DFT results

Formula	Space group	Case	measured	Theory	Remark	Result
HfCr2	Fd-3m	-	-	WC	without LO-TO splitting	highest Γ-point phonon frequency 362 1/cm
CoGe2	Fm-3m	-	-	MACE-MPA-0 (machine-learned potential)	-	ΔHf -0.16 eV atom⁻¹
Sr4Au6GaSi	Fmm2	-	-	HSE	doubtful: the cell and its end members may not have kept one structure	Sr2Au3Ga–Sr2Au3Si mixing energy (Pmm2 endmembers as reference) -6.312 meV atom⁻¹
Na4HClBr2	P2/m	-	-	r²SCAN	-	V/N 22.7 Å3/atom
rock-salt gallium nitride	-	-	GaN (zincblende, wurtzite): density = 6.1 g/cm³ (300 K)	r²SCAN	-	theoretical density 7.376 g cm⁻³; mean nearest-neighbour (NN) spacing 2.112 Å; unit-cell parameter a 4.225 Å; average distance from Ga to its 6 nearest neighbors 2.112 Å
CH5NO2	Pc	pressurized to 1 GPa	-	HSE06+D3(BJ)	-	calculated minimum vertical band gap 6.632 eV
HfGeSe4	I41/a	[100] axis strained by +2.4%, remaining dimensions unchanged	-	SevenNet-0 (machine-learned potential)	-	energy difference ΔE with respect to the unstrained lattice 4.123 meV atom⁻¹; uniaxial normal stress (compression negative) 2.339 GPa
magnesium hafnate	R32	-	-	DSH	-	calculated E_gap 7.08 eV